r2SCAN+rVV10 run on C22H34O4 (space group P-1) finished: VB1–VB2 splitting = 0.09 eV
r2SCAN meta-GGA run on RbCoNpN3 (space group P-1) finished: electron effective mass along a = 0.46 m0, electron effective mass along an axis tilted 3 degrees from [01−1] = 3.0 m0, electron effective mass along an axis tilted 5 degrees from [011] = 38 m0
r2SCAN meta-GGA run on Pt₄Rh₂W (space group C2/m) finished: enthalpy of formation = -0.22 eV atom⁻¹
r2SCAN meta-GGA run on RhCa₂NaO₄ (space group Cmmm) finished: average volume per atom = 12.2 Å^3/atom
r2SCAN meta-GGA run on TaHf₅C₄ (space group C2/m) finished: reflectance at 450 nm = 39 %, reflectance at 550 nm = 46 %, reflectance at 633 nm = 49 %, reflectance at 650 nm = 49 %
r2SCAN meta-GGA run on SnAu₂Ca (space group P6₃/mmc) finished: n(Au 5d) per atom summed over filled states = 9.7, mean energy of the filled gold 5d states measured from the Fermi level = -4.79 eV, n(Sn 5s) per atom summed over filled states = 1.7, mean energy of the filled tin 5s states measured from the Fermi level = -7.44 eV, n(Sn 5p) per atom summed over filled states = 3.2, mean energy of the filled tin 5p states measured from the Fermi level = -3.06 eV
r2SCAN meta-GGA run on CoLuGe (space group Pnma) finished: relative change in magnetic moment per unit volumetric strain, (dM/M)/(dV/V) = 2.99, bulk modulus (K) = 107 GPa
r2SCAN meta-GGA run on La4Ni3Cu (space group Pmm2) finished: n(La 5d) per atom summed over filled states = 2.4, mean energy of the filled lanthanum 5d states measured from the Fermi level = -1.90 eV, n(La 4f) per atom summed over filled states = 0.2, mean energy of the filled lanthanum 4f states measured from the Fermi level = -1.54 eV, n(Ni 3d) per atom summed over filled states = 8.9, mean energy of the filled nickel 3d states measured from the Fermi level = -1.78 eV